{"compound": "amorphous InGaZnO4 of low density (4.75 g/cm³)", "system": "O atom (bonded to 2 In, 1 Ga and 1 Zn; 2.51 Å from the defect) at interstitial H (charge +1; as a hydroxyl; nearest metals Zn at 2.3 Å, Zn at 2.4 Å, In at 2.6 Å, Zn at 2.7 Å and Ga at 2.9 Å)", "method": "DFT-r2SCAN", "remark": "not checked against measurements; a learned potential made the glass; without the cell's charged background, about 0.2 eV higher per unit of positive charge; with the core hole its sign may differ", "initial-state O 1s binding-energy shift (relative to its element's mean in the defect-free film) [eV]": 0.34, "initial-state O 1s binding-energy shift (relative to the same atom without the defect) [eV]": 0.24}